{"compound": "an O vacancy near the interface of amorphous Al2O3 on bixbyite In2O3(001)", "system": "0.0 Å into the amorphous Al2O3 from interface 2", "method": "HSE06", "remark": "one site in one model; one charge is only metastable; the defect moves or rebonds away from this site; includes a wider rearrangement of the stack; a lower structure may be missing; this method missed its lab check", "+2/0 transition level above the VBM of bixbyite In2O3 [eV]": 2.69}